Computed values

## Ga3InAs4 at −1.2% strain
PBEsol results
energy of formation from the binary constituents: 17.3 meV atom⁻¹